## Zr2CuSb3 (P-4m2, #115)
r²SCAN+rVV10 results
solar absorptance of a flat surface: 49 %
plasmonic FOM (−Re ε/Im ε) at 633 nm: 0.00
reflectance at 633 nm: 47 %
light transmittance τ_v of a layer of thickness 10 nm under daylight illumination: 31 %
polarised reflectance contrast ΔR at 633 nm: 0 points
average interband ε_2 from 800 to 2500 nm: 24.8

## CaAg4Zn8 (I4/mmm, #139)
a learned potential, Reuss's bound at 300 K, on a structure that the potential relaxed and DFT didn't results
MLIP-predicted bulk modulus (Reuss average) at 300 K: 74 GPa

## rhombohedral ZnIn2S4 (R3m, #160)
r2SCAN results
mass density: 4.33 g cm⁻³
formation energy with respect to competing phases: 69 meV/atom
cohesion energy: 3.34 eV atom⁻¹
observed: density = 4.38 g/cm³ ((III)a layered polytype)

## SrGa2ThO6 (R3, #146)
HSE06 results
theoretical electronic band gap: 5.33 eV

## InAlTeO6 (R3, #146)
a calculation of effective masses (r²SCAN on HSE06's structure, without spin-orbit coupling) results
minimum eigenvalue of the hole effective-mass tensor: 3.09 m₀
effective hole mass m_h* along the direction of largest mass: 10.04 m₀
energy separation to the next band at the valence band maximum: 0.29 eV
r2SCAN minimum direct CB1–CB2 splitting near the CBM: 4.43 eV
minimum energy spacing between the highest and second-highest valence bands near the band edge: 0.02 eV

## LaAcI2Br4 (Pm, #6)
r²SCAN+rVV10 results
static dielectric constant ε_0: 9.2

## In2GeSiO6 (P312)
the Bethe-Salpeter equation (on r²SCAN's bands) results
lowest singlet exciton binding energy from the Bethe–Salpeter equation: 0.296 eV
E(first bright exciton) − E(S_1): 0.000 meV
energy spacing from the lowest singlet exciton (S_1) to the first nondark one: 0.000 meV

## LuTi2O5Cl (Cm)
HSE06 results
theoretical electronic band gap: 4.58 eV

## In3Te4Cl (Cm, #8)
r²SCAN+rVV10 results
magnetization M: 0.00 μ_B/atom

## tetragonal GeS2 (I-42d, #122)
the Bethe-Salpeter equation (on r²SCAN's bands) results
lowest singlet exciton binding energy from the Bethe–Salpeter equation: 0.513 eV
E(first bright exciton) − E(S_1): 0.000 meV
total oscillator strength f_tot of the first bright exciton: 0.32 per nm³
E(S_1) − E(T_1): 237.4 meV

## CaPdH2 (P4/mmm, #123)
r2SCAN results
logarithmic average phonon frequency ω_log in r2SCAN: 40.7 meV
defect-free London length λ_L with the r2SCAN functional: 39 nm
coherence length ξ of the defect-free superconductor calculated with the r2SCAN functional: 1428 nm
Fermi-surface variation of the superconducting energy gap Δ calculated with r2SCAN: 123 %
r2SCAN product λ⟨ω²⟩ of EPC constant and mean square phonon frequency: 2180 meV²
thermodynamic critical magnetic field at 0 K: 5 mT

## defect chalcopyrite CdAl2Te4
r2SCAN results
theoretical electronic band gap: 2.20 eV

## MgAgAs-type LuPtSb
r²SCAN+rVV10 results
heat of formation: -1.30 eV atom⁻¹

## SrTiSiO5 (C2/c, #15)
r2SCAN results
high-frequency dielectric constant ε_∞ (r2SCAN): 4.13

## LiSrBiTe (I4/mmm, #139)
r²SCAN+rVV10 results
magnetization M: 0.00 μ_B/atom

## K2NiP2 (Cmcm)
a learned potential, harmonic, on a structure that the potential relaxed and DFT didn't results
MLIP-predicted lowest ω_opt(Γ) (< 0 if imaginary): 86 cm⁻¹
ω_max(Γ) (MLIP, no LO-TO splitting): 492 cm⁻¹
lowest vibrational wavenumber among modes that double the unit cell (machine-learned force field, negative when imaginary): 50 cm⁻¹
largest imaginary phonon frequency from a machine-learning potential (given as negative, 0 if none): 0 cm⁻¹
maximum phonon frequency (machine-learning potential): 493 cm⁻¹
average vibrational frequency calculated with a machine-learned force field: 181 cm⁻¹

## CuHgSCl (Pmc21, #26)
r²SCAN+D4 results
heat of formation: -0.50 eV atom⁻¹

## Fe2RuSi (F-43m)
r2SCAN results
mass density: 8.36 g cm⁻³
formation energy with respect to competing phases: 26 meV/atom
cohesion energy: 5.39 eV atom⁻¹
electronic density of states at the Fermi level N(E_F): 0.47 per eV per atom

## LiLuMgN2 (P3m1, #156)
r2SCAN results
heat of formation: -1.27 eV atom⁻¹

## tetragonal Na3SbS4, gap: HSE06
the Bethe-Salpeter equation (on r²SCAN's bands) results
lowest singlet exciton binding energy from the Bethe–Salpeter equation: 0.595 eV
E(S_1) − E(T_1): 276.1 meV

## AgCuSnS3 (Cc)
r2SCAN results
heat of formation: -0.37 eV atom⁻¹

## Ba2LaN2Cl (Pc, #7), start: r²SCAN
G0W0@r²SCAN results
minimum direct band gap E_g (G0W0 on r2SCAN): 2.17 eV
r2SCAN-based G0W0 direct–fundamental gap difference: 0.02 eV

## delafossite CuScO2 (R-3m)
HSE06, on the structure from r²SCAN results
HSE06 electronic dielectric constant: 4.65

## NbO2(ClO2) (C2, #5)
r²SCAN+rVV10 results
static dielectric constant ε_0: 67.9